DFT results

| Formula | Space group | System | Theory | Remark | Result |
|---|---|---|---|---|---|
| Mg3BN3 | P63/mmc | As substituting for N (5-fold site), 1 in 24 | PET-OMat-S (machine-learned potential) | - | substitution energy 3.07 eV |
| NbLaMg2N4 | Pmn21, no. 31 | Se_N (site 3 of 3), on 1 of 16 sublattice sites | GGA-PBEsol | - | net spin moment of the cell 0.926 μB; largest spin moment on one atom 0.177 μB |
| Al3Zr | C2/m, no. 12 | Hf_Zr, on 1 of 8 sublattice sites | PET-MAD-S 1.6 (machine-learned potential) | - | substitution energy 0.38 eV |
| RhCaSi | P4/nmm, no. 129 | As_Si, on 1 of 8 sublattice sites | optB86b-vdW | - | density of states within about 0.4 eV of the Fermi level 0.531 states/eV per atom |
| CuAu2Sr | R-3m, no. 166 | (10-10)-oriented surface, film thickness 7.7 Å | PBEsol+D3(BJ) | - | calculated band gap 0.00 eV |
| AgHS | Ama2, no. 40 | (110)-oriented surface, film thickness 10.8 Å | HSE | - | surface energy 0.10 J/m² |
| Al2CuAg3 | - | (110)-cut slab, about 9 Å thick, orientation given in the ordered crystal's axes, with platinum in place of the outermost silver | HISS | doubtful | density of states within about 0.2 eV of the Fermi level 0.212 states/eV per atom |
| SnCuHf | P31m, no. 157 | Au_Cu, on 1 of 9 sublattice sites | r²SCAN | - | lattice constant a 6.498 Å; lattice constant c 4.578 Å; mean distance from the doped site to its 8 nearest neighbours 2.800 Å; change in volume per atom 1.312 % |
| LaY5Sb6 | C2/m | - | GGA-PBEsol | - | formation energy -1.21 eV per atom |
| Al2BP2As | P3m1 | (11-20) surface, 3.7 Å film | HSE | - | electron affinity 3.70 eV |
| NaBeP | P-6m2 | (11-20) surface, 9.1 Å film | HSE12s | - | electron affinity 3.11 eV |
| TiHf2N | Immm, no. 71 | - | r²SCAN | - | lattice constant a 3.257 Å; lattice constant b 4.096 Å; lattice constant c 9.690 Å; density 10.76 g/cm³; mean distance to the nearest neighbour 2.134 Å; mean distance from Ti to its 2 nearest neighbours 2.048 Å |
| TaWSe2Te2 | P3m1 | neutral Ta vacancy (next to 3 Se and 3 Te), 36-atom cell, from the pure elements | optB88-vdW | doubtful: it includes the strain energy of another functional's geometry | formation energy 2.35 eV |
| Zn4MgO5 | Immm, no. 71 | - | SevenNet-l3i5 (machine-learned potential) | without LO-TO splitting | highest zone-center phonon frequency 501 cm⁻¹ |
| AlZnCuBa | R3m, no. 160 | Ge_Al, on 1 of 8 sublattice sites | N12 | - | density of states within about 0.4 eV of the Fermi level 0.530 states/eV per atom |
| NbCoAl | Pnma | - | r2SCAN+rVV10 | - | formation energy -0.30 eV per atom |